DFT results

r2SCAN meta-GGA gives ZnO:Y (P63mc, [Y] = 2.6×10²¹ cm⁻³, 6.25% of Zn sites) (periodic dopants in charge state q = 0, undoped lattice parameters from r2SCAN, w/o SOC) (remark: not checked against measurements) a Fermi velocity relative to that of the undoped band, corrected for supercell zone folding of 1, a Fermi-surface spectral weight of the unfolded band of 93 %, a fraction of the band's weight on yttrium at the Fermi surface of 3.3 % and a percentage contribution of the replaced atom to the undoped band at the Fermi level of 2.6 %.

TASK on r2SCAN geometries predicts that the monoclinic β polymorph of Ga2O3 (C2/m) with O-site Br doping (site fraction 2.78%, dopant density 1.6×10²¹/cm³) (periodic array of neutral dopants, site beside 3 Ga (1 of them tetrahedral), at the undoped r2SCAN lattice, no spin-orbit coupling) (remark: not checked against measurements; forms that distort the whole host were lower) has a Fermi velocity relative to that of the undoped band, corrected for supercell zone folding of 0.99, a Fermi-surface spectral weight of the unfolded band of 91 %, a fraction of the band's weight on bromine at the Fermi surface of 1.4 % and a percentage contribution of the replaced atom to the undoped band at the Fermi level of 1.4 %.

TASK on r2SCAN geometries gives SnO2 (P42/mnm) with Zr on 6.25% of the Sn sites (1.7×10²¹ cm⁻³) (periodic array of neutral dopants, at the undoped r2SCAN lattice, no spin-orbit coupling) (remark: not checked against measurements) a relative conduction band velocity at EF assuming one electron per dopant (doped over undoped, with the dopant-array band-folding correction) of 0.97, a spectral weight retained by the unfolded CB at the energy that one electron per dopant would fill it to of 91 %, a relative Zr weight in conduction-band states at the one-electron-per-dopant filling level of 1.4 % and a contribution of the replaced host atom to the conduction band before doping, at the Fermi level for one electron per dopant of 3.3 %.

HSE06 on r2SCAN geometries predicts that In-substituted SiGe (F-43m, 3.7% In occupancy on the Ge site, 8.7×10²⁰ cm⁻³) (ordered-alloy model without spin-orbit coupling, periodic arrangement of neutral dopant atoms, undoped bulk r2SCAN cell dimensions) (remark: not checked against measurements) has a Fermi velocity relative to that of the undoped band, corrected for supercell zone folding of 1, a Fermi-surface spectral weight of the unfolded band of 78 %, a fraction of the band's weight on indium at the Fermi surface of 9.2 % and a percentage contribution of the replaced atom to the undoped band at the Fermi level of 2.2 %.

LAK on r2SCAN geometries gives C-substituted InP (F-43m, 3.12% C occupancy on the P site, 6.1×10²⁰ cm⁻³) (periodically arranged neutral impurities, cell dimensions from r2SCAN+rVV10 for the undoped crystal, no spin-orbit interaction) (remark: not checked against measurements) a Fermi velocity relative to that of the undoped band, corrected for supercell zone folding of 0.97, a Fermi-surface spectral weight of the unfolded band of 98 %, a fraction of the band's weight on carbon at the Fermi surface of 3.2 % and a percentage contribution of the replaced atom to the undoped band at the Fermi level of 2.3 %.

r2SCAN meta-GGA gives Fd-3m Ge_(1−x)Si_x with x = 1.85% (8.1×10²⁰ substitutional Si atoms per cm³) (neutral dopants in a periodic supercell, undoped r2SCAN lattice parameters, without SOC, CBM taken at L) (remark: not checked against measurements) a relative conduction band velocity at EF assuming one electron per dopant (doped over undoped, with the dopant-array band-folding correction) of 0.99, a spectral weight retained by the unfolded CB at the energy that one electron per dopant would fill it to of 100 %, a relative Si weight in conduction-band states at the one-electron-per-dopant filling level of 1.8 % and a contribution of the replaced host atom to the conduction band before doping, at the Fermi level for one electron per dopant of 1.9 %.

TASK on r2SCAN geometries predicts that Si3Ge (P-4m2) with Sn on 2.08% of the Ge sites (2.5×10²⁰ cm⁻³) (ordered alloy, periodic array of neutral dopants, at the undoped r2SCAN lattice, no spin-orbit coupling) (remark: not checked against measurements) has a relative conduction band velocity at EF assuming one electron per dopant (doped over undoped, with the dopant-array band-folding correction) of 1, a spectral weight retained by the unfolded CB at the energy that one electron per dopant would fill it to of 100 %, a relative Sn weight in conduction-band states at the one-electron-per-dopant filling level of 1.0 % and a contribution of the replaced host atom to the conduction band before doping, at the Fermi level for one electron per dopant of 0.9 %.

r2SCAN meta-GGA gives S-substituted InP (F-43m, 3.12% S occupancy on the P site, 6.1×10²⁰ cm⁻³) (periodically arranged neutral impurities, cell dimensions from r2SCAN+rVV10 for the undoped crystal, no spin-orbit interaction) (remark: not checked against measurements) a Fermi velocity relative to that of the undoped band, corrected for supercell zone folding of 0.99, a Fermi-surface spectral weight of the unfolded band of 98 %, a fraction of the band's weight on sulfur at the Fermi surface of 2.0 % and a percentage contribution of the replaced atom to the undoped band at the Fermi level of 1.2 %.

TASK on r2SCAN+rVV10 geometries predicts that 2H-phase MoSe2 (P63/mmc) with 1.56% As-for-Se substitution (dopant concentration 5.0×10²⁰ cm⁻³) (neutral dopants periodically arranged in the layered bulk, cell fixed to the undoped r2SCAN+rVV10 one, spin-orbit interaction omitted) (remark: not checked against measurements) has a Fermi velocity relative to that of the undoped band, corrected for supercell zone folding of 0.93, a Fermi-surface spectral weight of the unfolded band of 76 %, a fraction of the band's weight on arsenic at the Fermi surface of 4.7 % and a percentage contribution of the replaced atom to the undoped band at the Fermi level of 0.5 %.

HSE06 on r2SCAN geometries gives the P42/mnm phase of SnO2 containing 1.7×10²¹ sulfur atoms per cm³ in place of 3.12% of its oxygen atoms (periodic array of neutral dopants, at the undoped r2SCAN lattice, site symmetry m, no spin-orbit coupling) (remark: not checked against measurements; another form is close in energy, and other methods may prefer it) a relative conduction band velocity at EF assuming one electron per dopant (doped over undoped, with the dopant-array band-folding correction) of 0.98, a spectral weight retained by the unfolded CB at the energy that one electron per dopant would fill it to of 95 %, a relative S weight in conduction-band states at the one-electron-per-dopant filling level of 2.1 % and a contribution of the replaced host atom to the conduction band before doping, at the Fermi level for one electron per dopant of 1.5 %.

LAK on r2SCAN geometries predicts that Mg-substituted GaAs (F-43m, 3.12% Mg occupancy on the Ga site, 6.9×10²⁰ cm⁻³) (periodic dopants in charge state q = 0, undoped lattice parameters from r2SCAN, w/o SOC) (remark: not checked against measurements) has a Fermi velocity relative to that of the undoped band, corrected for supercell zone folding of 0.96, a Fermi-surface spectral weight of the unfolded band of 95 %, a fraction of the band's weight on magnesium at the Fermi surface of 0.6 % and a percentage contribution of the replaced atom to the undoped band at the Fermi level of 0.9 %.

LAK on r2SCAN geometries gives Si3Ge (P-4m2) with a substitutional As concentration of 2.5×10²⁰/cm³ (0.694% of Si lattice sites) (ordered alloy, periodic array of neutral dopants, site beside 2 Si and 2 Ge, at the undoped r2SCAN lattice, site symmetry mm2, no spin-orbit coupling) (remark: not checked against measurements; another form is close in energy, and other methods may prefer it) a Fermi velocity relative to that of the undoped band, corrected for supercell zone folding of 0.99, a Fermi-surface spectral weight of the unfolded band of 97 %, a fraction of the band's weight on arsenic at the Fermi surface of 1.6 % and a percentage contribution of the replaced atom to the undoped band at the Fermi level of 0.5 %.